DFT results

crystal; space group; functional; remark; energy of mixing from V5Ag and V5Cu in the Cmmm structure [meV/atom]
monoclinic AgCuV10; #12; rMS-RPBEl; doubtful: it includes the strain energy of another functional's geometry; 6.533